DFT results

DFT (LDA) run on orthorhombic InGaO3 (space group Pna21) (remark: doubtful: it includes the strain energy of another functional's geometry) finished: energy of mixing from In2O3 and Ga2O3 in the Pbcn structure = -2.437 meV/atom
DFT-PBE run on In5Ga3O12 (space group P1) finished: energy of mixing from In2O3 and Ga2O3 in the Pbcn structure = 14.29 meV/atom